## awaruite (Ni₃Fe), Mg_Ni center, 1 of 24 replaced
vdW-DF2 results
remark: doubtful
total spin moment per cell: 34.76 μ_B

## Mg6IrBi2 (P31m), Mn substituting for Ir, 1 in 6
r²SCAN results
remark: doubtful
total spin moment per cell: 3.291 μ_B

## tetragonal Mg₄CuO₅ (I4/mmm, #139), Li_Cu center, 1 of 5 replaced
HSE06 results
total spin moment per cell: 5 μ_B
largest local spin magnetic moment μ_spin: 0.826 μ_B

## FeAlF6 (R-3), neutral Al vacancy, 32-atom cell
vdW-DF-C09 results
total spin moment per cell: 17 μ_B
largest local spin magnetic moment μ_spin: 4.158 μ_B

## hexagonal bromide of Millon's base, Te_Br center (6-fold site), 1 of 8 replaced
HSE06 results
remark: doubtful
total spin moment per cell: 0.500 μ_B
largest local spin magnetic moment μ_spin: 0.232 μ_B

## BaMnO3 (R3m), S substituting for O (site 3 of 3), 1 in 18
AK13 results
total spin moment per cell: 5.998 μ_B
largest local spin magnetic moment μ_spin: 2.950 μ_B

## monoclinic magnesium chromate (C2/m, #12), v_O⁰ center (site 2 of 5), calculated in a cell of 24 atoms
LDA+U results
total spin moment per cell: 1.998 μ_B
largest local spin magnetic moment μ_spin: 2.046 μ_B

## cubic Ca₆GeO₈ (Fm-3m, #225), Geᵢ⁰ center, calculated in a cell of 30 atoms
SOGGA11 results
total spin moment per cell: 0.000 μ_B
largest local spin magnetic moment μ_spin: 0.000 μ_B

## Na3VO3S (R3c), Si substituting for V, 1 in 4
rMGGAC results
total spin moment per cell: 1 μ_B
largest local spin magnetic moment μ_spin: 0.290 μ_B

## Ga7AlAs8 (R3), Ti substituting for Ga (site 3 of 3), 1 in 14
TASK results
total spin moment per cell: 1 μ_B
largest local spin magnetic moment μ_spin: 0.826 μ_B

## monoclinic gallium(III) sulfide (Cc, #9), Hg_Ga center (site 1 of 2), 1 of 16 replaced
LDA results
remark: doubtful: the moment doesn't fit the electron count, so bands are partly filled on this k-mesh
total spin moment per cell: 0.840 μ_B
largest local spin magnetic moment μ_spin: 0.361 μ_B

## rhombohedral Ba₂NCl (R-3m, #166), O_Cl center, 14.3% O-doped
r²SCAN results
total spin moment per cell: 1 μ_B
largest local spin magnetic moment μ_spin: 0.189 μ_B

## rhombohedral NiCdF₆ (R-3, #148), Ag_Cd center, 1 of 4 replaced
r²SCAN results
total spin moment per cell: 1.001 μ_B
largest local spin magnetic moment μ_spin: 0.628 μ_B

## ordered chalcopyrite zinc tin phosphide, Re_Zn center, 1 of 8 replaced
LDA results
remark: doubtful
total spin moment per cell: 0.161 μ_B
largest local spin magnetic moment μ_spin: 0.049 μ_B

## rhombohedral Sc₇NiBr₁₂ (R-3, #148), v_Br⁰ center (site 2 of 2), calculated in a cell of 40 atoms
r²SCAN+rVV10 results
total spin moment per cell: 3 μ_B
largest local spin magnetic moment μ_spin: 0.711 μ_B

## Sr2CaMoN4 (Pmn21), neutral Sr vacancy, 32-atom cell
r²SCAN results
total spin moment per cell: 2 μ_B
largest local spin magnetic moment μ_spin: 0.403 μ_B